DFT results

r2SCAN+rVV10 gives a neutral Sr vacancy in Sr8As5Cl (space group I-4) (Sr-rich) a formation energy E_f of 3.6 eV.
r2SCAN+U gives the point defect Va_O^× in Li2NiMnTi2O8 (space group C2/m) (O-rich) a formation energy E_f of 3.1 eV.
r2SCAN+rVV10 predicts that the point defect Va_S^× in Ag2In2TeS3 (space group C2) (S-rich) has a formation energy E_f of 1.9 eV.
DFT (r2SCAN) predicts that the point defect Va_O^× in Ca3Fe2Re2O12 (space group P1) (O-rich) has a formation energy E_f of 3.6 eV.
r2SCAN+rVV10 gives a neutral Ag vacancy in AgMg2GaS4 (space group Pmn21) (Ag-rich) a formation energy E_f of 1.8 eV.
DFT (r2SCAN) predicts that the point defect Va_Mg^× in MgZn2Te3 (space group Cc) (Mg-rich) has a formation energy E_f of 3.9 eV.
DFT (r2SCAN) predicts that the point defect Va_Ga^× in Sc2GaS (space group Cmcm) (Ga-rich) has a formation energy E_f of 2.3 eV.
DFT (r2SCAN) predicts that the point defect Va_La^× in lanthanum formate (space group R3m) (La-rich) has a formation energy E_f of 12.3 eV.
DFT (r2SCAN) predicts that the point defect Va_O^× in BaVO3 (space group Pm-3m) (O-rich) has a formation energy E_f of 3.6 eV.
DFT (r2SCAN) predicts that a neutral Cu vacancy in CuGaTeS (space group Cc) (Cu-rich) has a formation energy E_f of 0.3 eV.
DFT (r2SCAN) predicts that the point defect Va_S^× in LaZr4S8 (space group R-3m) (S-rich) has a formation energy E_f of 3.9 eV.
DFT (r2SCAN) gives a neutral O vacancy in Sr4V3O10 (space group I4/mmm) (O-rich) a formation energy E_f of 4.2 eV.
r2SCAN+rVV10 predicts that a neutral S vacancy in CdIn2S4 (space group Fd-3m) (S-rich) has a formation energy E_f of 2.9 eV.
DFT (r2SCAN) predicts that the point defect Va_La^× in La4Ag3Ga (space group Amm2) (La-rich) has a formation energy E_f of 2.2 eV.
DFT (r2SCAN) predicts that the point defect Va_N^× in Sc5ZrN6 (space group C2/m) (N-rich) has a formation energy E_f of 4.4 eV.
r2SCAN+rVV10 gives a neutral S vacancy in SmBiS3 (space group Pnma) (S-rich) a formation energy E_f of 2.7 eV.
DFT (r2SCAN) gives the point defect Va_Sc^× in Sc4RhIn3 (space group P4/mmm) (Sc-rich) a formation energy E_f of 1.6 eV.
r2SCAN+U predicts that the point defect Va_O^× in Ni2VO2(BO3) (space group P21212) (O-rich) has a formation energy E_f of 5.0 eV.
DFT (r2SCAN) gives the point defect Va_C^× in ZrTa3C4 (space group I4/mmm) (C-rich) a formation energy E_f of 0.6 eV.
r2SCAN+rVV10 predicts that the point defect Va_Ba^× in tribarium silicate (space group I4/mcm) (Ba-rich) has a formation energy E_f of 6.9 eV.
DFT (r2SCAN) predicts that the point defect Va_S^× in Cu2ZnSiTe2S2 (space group C2) (S-rich) has a formation energy E_f of 2.9 eV.
DFT (r2SCAN) gives the point defect Va_C^× in Nb3C2 (space group R-3m) (C-rich) a formation energy E_f of 1.3 eV.
DFT (r2SCAN) gives the point defect Va_Ru^× in RuGe4 (space group I4/mcm) (Ru-rich) a formation energy E_f of 2.4 eV.
DFT (r2SCAN) gives the point defect Va_Se^× in Ba2GeTe2Se2 (space group P21/m) (Se-rich) a formation energy E_f of 1.8 eV.
DFT (r2SCAN) predicts that the point defect Va_Sn^× in Pt2CuSn (space group P4/mmm) (Sn-rich) has a formation energy E_f of 1.2 eV.
hybrid DFT (HSE06) predicts that the point defect Va_O^× in cadmium pyroantimonate (space group Imma) (O-rich) has a formation energy E_f of 3.1 eV.
DFT (r2SCAN) gives a neutral N vacancy in LaTiN2 (space group Pmmn) (N-rich) a formation energy E_f of 3.2 eV.
hybrid DFT (HSE06) gives a neutral O vacancy in CdTi(BO3)2 (space group R-3) (O-rich) a formation energy E_f of 5.9 eV.
DFT (r2SCAN) predicts that the point defect Va_Rh^× in DyRh3Si2 (space group P6/mmm) (Rh-rich) has a formation energy E_f of 2.6 eV.
r2SCAN+rVV10 gives the point defect Va_Se^× in KSb2Se4 (space group P-1) (Se-rich) a formation energy E_f of 0.6 eV.
DFT (r2SCAN) predicts that the point defect Va_O^× in BaNdInO4 (space group P21/c) (O-rich) has a formation energy E_f of 4.5 eV.
DFT (r2SCAN) gives the point defect Va_Zn^× in Zn2AlO2N (space group Cmc21) (Zn-rich) a formation energy E_f of 5.1 eV.